First-principles data

Calculations on niobium substituting for aluminum in ordered AlSb0.125As0.875 (space group F-43m, cubic) (ordered alloy, 16e site, CN = 4 (As), mean bond 2.48 Å) with DFT (r2SCAN) yield a shortest Nb–As separation, defect charge +2 of 2.50 Å, a niobium displacement from the lattice site in the +2 charge state of 0.07 Å, a shortest Nb–As separation, defect charge +1 of 2.55 Å, a niobium displacement from the lattice site in the +1 charge state of 0.05 Å, a shortest Nb–As separation, defect charge 0 of 2.58 Å and a niobium displacement from the lattice site in the 0 charge state of 0.02 Å.